Computed values

Compound; Symmetry; Case; Theory; Remark; Result
magnesium thioaluminate (010) surface; Pnma; terminated by half a plane of AlS2, with MgAlS2 beneath; DFT (r2SCAN); -; surface energy 0.72 J/m²
Bi3SbSe6; P21/m; V_Bi center, site multiplicity 2, Wyckoff letter e, coordinates 0.42 0.25 0.85; r2SCAN+rVV10 with HSE06 band edges; -; "transition level above valence band (+3/+1) 0.23 eV; transition level below conduction band (+3/+1) 0.92 eV; transition level above valence band (+1/-3) 0.54 eV; transition level below conduction band (+1/-3) 0.62 eV"
Mg2In2Se5; P-3m1; Sn_In center, under the most favorable growth conditions for the defect; r2SCAN+rVV10 with HSE06 band edges; further charges may be stable; formation energy with Fermi level in mid gap 0.40 eV
BaYCuSe3; Cmcm; V_Ba center; r2SCAN+rVV10 with HSE06 band edges; further charges may be stable; "unpaired electrons (charge -1) 1; unpaired electrons (charge -2) 0.00"
SrThBr6; Pmma; Li_Sr center, under the most favorable growth conditions for the defect; r2SCAN+rVV10 with HSE06 band edges; further charges may be stable; "formation energy with Fermi level at valence band top (charge +1) 1.45 eV; formation energy with Fermi level at valence band top (charge 0) 1.61 eV; formation energy with Fermi level at valence band top (charge -1) 2.80 eV"
Ti2Ag; I4/mmm; W at infinite dilution; DFT (r2SCAN); it replaces Ag; "heat of solution at saturation 0.97 eV; change of volume -2.5 Å³ per solute atom"
antifluorite rubidium(I) oxide (331) surface; Fm-3m; Rb-terminated, with O beneath, from the bulk band edges; hybrid DFT (HSE06); -; electron affinity -0.21 eV
MgNb2O6; Pbcn; interstitial H; r2SCAN with HSE06 band edges; -; "transition level above valence band (+1/0) 4.21 eV; transition level below conduction band (+1/0) 0.99 eV; transition level above valence band (0/-1) 5.03 eV; transition level below conduction band (0/-1) 0.17 eV"
germanium(IV) selenide; Fdd2; F_Se center, 16b (0.06, 0.13, 0.67); r2SCAN+rVV10 with HSE06 band edges; -; "zero phonon line (hole capture at charge 0) 1.30 eV; relaxation energy (hole capture at charge 0) 0.71 eV; mean phonon energy (hole capture at charge 0) 20 meV; lower bound on the Huang Rhys factor (hole capture at charge 0) 35.7; classical barrier to nonradiative capture (hole capture at charge 0) 0.12 eV; emission peak if radiative (hole capture at charge 0) 0.59 eV"
caesium hexafluorocobaltate(IV); Fm-3m; (111)-oriented surface, Cs-terminated, with 3 F beneath; r2SCAN+U; -; tensile surface stress averaged over directions 0.3 N/m
Cr2GeC MAX phase; P63/mmc; (10-11) surface, ending in Cr over C; DFT (r2SCAN); -; work function 4.41 eV
MnNi6Ge (100) surface; P4/mmm; NiGe-terminated, with 2 Ni beneath and, on the other side, terminated by 2 Ni, with MnNi beneath; DFT (r2SCAN); -; "mean surface energy 2.14 J/m²; mean tensile surface stress averaged over directions 1.9 N/m"